At the r2SCANh level, SrYAuSeTe2 (Cmcm, #63) shows a theoretical band gap of 1.6 eV.